DFT results

Measurements on unstrained SiC (21R, R3m) find a band gap of 2.86 eV (exciton energy gap, at 4.2 or 6 K).
Task: estimate the r2SCAN result for 21R-SiC (space group R3m) (+1.5% biaxial strain in the (11-20) plane).
Answer: calculated band gap 2.1 eV

Q: What does optB88-vdW give for TiMoN2 (space group Cc) (biaxial ε∥ = -0.75%, (100) plane)?
A: The density of states within about 0.4 eV of the Fermi level is 0.417 states/eV per atom.

Task: estimate the r²SCAN+D3(BJ) result for Mg2HfSiO6 (space group R3) (remark: without LO-TO splitting).
Answer: highest zone-center phonon frequency 734 cm-1

Task: estimate the PBE result for La2FeAlO6 (space group P4/mmm) (pressurized to 20 GPa).
Answer: change in volume -8.398 %